formula, system, functional, work function Φ [eV]
ordered In₀.₅Ga₀.₅Bi, "slab model of the (110) surface, approximately 13 Å thick, indexed in the ordered unit cell, with P on the outermost Bi sites", WC, 4.22